crystal, symmetry, system, method, remark, result
Al3Zr, Pm-3m, Zr on Al's site, r²SCAN + defect scattering theory, not checked against measurements, residual resistivity per atomic percent in the dilute limit 18.4 μΩ cm per at.%
(111)-oriented Si with 100% of its top-layer atoms carrying one CH3 apiece, -, "etch step (*Si)3Si(CH3) + H2O(g) → (*Si)2Si(CH3)(OH) + *SiH (H2O breaking the Si-Si back bond), cell area 1.15 nm²", HSE06-D3(BJ)//r²SCAN+rVV10 with a CCSD(T) cluster correction, not checked against measurements, energy of adsorption before reaction (negative = favourable) -0.09 eV; E(product) − E(separated reactants) 0.83 eV